DFT results

compound & space group & case & method & remark & result \\
\hline
PbZrY & P4/nmm, tetragonal & - & GAM & - & cell volume per atom 27.7 Å³/atom \\
Bi2ZnCdRb2 & P-6m2, hexagonal & - & DFT (PBEsol) & without LO-TO splitting & highest optical phonon frequency at Γ 159 cm-1 \\
CsRb3Pb4I12 & Pm & - & MACE-MPA-0 (machine-learned potential) & - & heat of formation -1.18 eV/atom \\
CuPt4 & I4/m & +0.8% biaxial strain in the (001) plane & MEAM (force field) & - & strain energy 0.903 meV atom⁻¹; average in-plane stress (tensile positive) 1.265 GPa \\
Ru5Si & P2/m, monoclinic & - & OFR2 & - & average DOS within approximately ±0.4 eV of the Fermi level 1.048 states/eV per atom \\
AgBaBr3 & C2/m, monoclinic & - & r2SCAN meta-GGA & - & computed bandgap 3.36 eV \\
omega-Ti & - & -1.5% uniaxial strain along [0001] & r2SCAN meta-GGA & - & mean lateral strain ε_lat 0.265 % \\
ScTlFr2Cl6 & Fm-3m, cubic & - & HSE06 hybrid DFT & - & single-crystal elastic constant C44 3.63 GPa; ν_H 0.333 \\
FeTi4 & I4/m, tetragonal & at 6 GPa & r2SCAN meta-GGA & - & cell volume per atom 14.7 Å³/atom \\
GaCu2Au4 & I4/mmm, tetragonal & - & PET-OMat-S (machine-learned potential) & doubtful: it relaxed to a cell whose proportions differ from the given one's by over 8% & single-crystal elastic constant C11 111.8 GPa; single-crystal elastic constant C12 117.6 GPa; single-crystal elastic constant C13 114.2 GPa; single-crystal elastic constant C33 119.5 GPa; single-crystal elastic constant C44 54.65 GPa \\
Sn2SSe3 & Pm, monoclinic & - & rev-vdW-DF2 & doubtful: it includes the strain energy of another functional's geometry & heat of formation -0.30 eV/atom \\
Cu6Ge2S & P-62m & on the lattice of Pd6Ge2S & r2SCAN meta-GGA & - & average DOS within approximately ±0.2 eV of the Fermi level 0.343 states/eV per atom \\
LaCoAl5 & P4/mmm & at 4.5 GPa & HSE06 hybrid DFT & - & average DOS within approximately ±0.2 eV of the Fermi level 0.207 states/eV per atom \\
IrBa & P6_3/mmc, hexagonal & - & TM & - & cell volume per atom 29.5 Å³/atom \\
NiMg2N2 & C2/m, monoclinic & - & HSE06 hybrid DFT & doubtful & computed bandgap 0.94 eV \\
AlAuNi2 & P4/mmm, tetragonal & on the lattice of Ni2AuGa & DFT (PBEsol) & - & average v_F 2.704 10⁵ m/s; largest atomic spin magnetic moment 0.000 Bohr magnetons \\